{"compound": "9R Li", "method": "PET-MAD-S 1.6 (machine-learned potential)", "frequency of the lowest Γ-point optical mode (negative values denote imaginary frequencies) [cm^-1]": 111.8}
{"compound": "YSc2InN4", "space_group": "P4mm", "method": "DFT-PBEsol", "frequency of the lowest Γ-point optical mode (negative values denote imaginary frequencies) [cm^-1]": 107.7}
{"compound": "Si-III", "system": "(001) biaxial strain, ε = -2%", "method": "SCC-DFTB (tight binding)", "frequency of the lowest Γ-point optical mode (negative values denote imaginary frequencies) [cm^-1]": 165.9}
{"compound": "Hf3Ge3N8", "space_group": "R3", "method": "DFT-PBEsol", "frequency of the lowest Γ-point optical mode (negative values denote imaginary frequencies) [cm^-1]": 36.23, "mean high-frequency relative permittivity": 6.738, "mean long-wavelength refractive index": 2.596}
{"compound": "VWO5", "space_group": "Pmn2_1", "method": "MACE-MPA-0 (machine-learned potential)", "frequency of the lowest Γ-point optical mode (negative values denote imaginary frequencies) [cm^-1]": 34.78}
{"compound": "Ru3PtIrSi5", "space_group": "P4mm", "method": "MACE-MPA-0 (machine-learned potential)", "frequency of the lowest Γ-point optical mode (negative values denote imaginary frequencies) [cm^-1]": -83.75}
{"compound": "CeOCl", "space_group": "P4/nmm", "method": "DFT-PBE", "frequency of the lowest Γ-point optical mode (negative values denote imaginary frequencies) [cm^-1]": 102.3}
{"compound": "Rb2LaLuS4", "space_group": "C2/m", "method": "MACE-MPA-0 (machine-learned potential)", "frequency of the lowest Γ-point optical mode (negative values denote imaginary frequencies) [cm^-1]": 62.76}